DFT results

Q: What does GGA-PBEsol give for a copper-on-iron substitution (CuFe) (next to 8 Co and 4 Pt) in Fe2Co3Pt3 (#115) (x_Cu = 25%)?
A: The DOS within ~0.4 eV of EF is 1.027 states/eV per atom, the near-EF spin polarization is -44.08 %, the total spin moment per cell is 21.17 μB and the maximum site-projected spin moment is 2.902 μB.

Q: What does TPSS give for ZrMn4Al8 (#139)?
A: The DOS within ~0.4 eV of EF is 0.607 states/eV per atom.